DFT results

1. BaPtSiZn2 [I4mm]: HSE06 mean atomic volume 20.9 Å³/atom
2. La2PtS [R-3m]: r2SCAN mean atomic volume 27.2 Å³/atom
3. CdBe2S2Se [Imm2]: PET-OMat-S (machine-learned potential) mean atomic volume 18.5 Å³/atom
4. ordered Mg0.2Hg0.8S0.8Se0.2 [R3m]: BEEF-vdW mean atomic volume 27.7 Å³/atom
5. MoWSe2Te2 [P3m1]: rVV10 mean atomic volume 23.8 Å³/atom
6. CaCuPtSi2 [I-4m2], -1.2% biaxial strain in the (001) plane: PBEsol mean atomic volume 16.3 Å³/atom
7. AlNiZr [P6_3/mmc]: rev-vdW-DF2 mean atomic volume 15.8 Å³/atom
8. AlCoIrZr [F-43m], +1.2% biaxial strain in the (001) plane: HSE06 mean atomic volume 15.4 Å³/atom
9. Ge2Ni [I4/mcm]: HSE06 mean atomic volume 14.2 Å³/atom
10. ordered Si0.5Ge0.5 [Pmma], +4.5% biaxial strain in the (010) plane: r2SCAN mean atomic volume 22.9 Å³/atom
11. Se6Ta2Zn [P4_2/mnm]: SevenNet-0 (machine-learned potential) mean atomic volume 24.2 Å³/atom
12. half-Heusler ZrNiGe [F-43m], +1.5% biaxial strain in the (001) plane: LDA mean atomic volume 16.3 Å³/atom
13. Ge2O8SiZr [Immm], at 5 GPa: HSE06 mean atomic volume 9.6 Å³/atom
14. Sn4GeSe6 [C2/m]: PBEsol mean atomic volume 25.9 Å³/atom
15. ordered Sn0.5Ge0.25Si0.25 [C2]: r2SCAN mean atomic volume 27.7 Å³/atom
16. InN3ScY [Imm2], -1.5% biaxial strain in the (001) plane: r2SCAN mean atomic volume 12.7 Å³/atom
17. ScInN2 [P4/nmm]: r2SCAN+D3(BJ) mean atomic volume 11.9 Å³/atom
18. ordered Hf0.5Zr0.5V5 [C2/m], +1.6% biaxial strain in the (001) plane: MACE-MPA-0 (machine-learned potential) mean atomic volume 15.2 Å³/atom
19. TiCo2Al3 [P4/mmm]: r2SCAN mean atomic volume 12.8 Å³/atom
20. NScSnTi [P-3m1]: r2SCAN mean atomic volume 15.7 Å³/atom
21. WMoO6 [R3m]: PBEsol mean atomic volume 14.0 Å³/atom
22. H6LuRh [R-3m]: r2SCAN mean atomic volume 7.9 Å³/atom
23. ordered AlP0.75Sb0.25 [Amm2], -1% uniaxial strain along [100]: PET-OMat-S (machine-learned potential) mean atomic volume 22.9 Å³/atom
24. Al9ScZr2 [P-3m1]: LDA mean atomic volume 16.4 Å³/atom